FeNbTe2 (Pmna) was studied in r2SCAN+rVV10, where its resistivity times mean free path along worst axis equals 89.1 ×10⁻¹⁶ Ω m² and its spin polarisation of current equals -9 %.
Ag5Sb (P-62m) was studied in DFT-r2SCAN, where its resistivity times mean free path along worst axis equals 14.3 ×10⁻¹⁶ Ω m².
LiLa2Ge4Si2 (Cmmm) was studied in DFT-r2SCAN, where its resistivity times mean free path along worst axis equals 72.4 ×10⁻¹⁶ Ω m².
ZrNi15In4 (P4/mmm) was studied in DFT-r2SCAN, where its resistivity times mean free path along worst axis equals 37.4 ×10⁻¹⁶ Ω m² and its spin polarisation of current equals 14 %.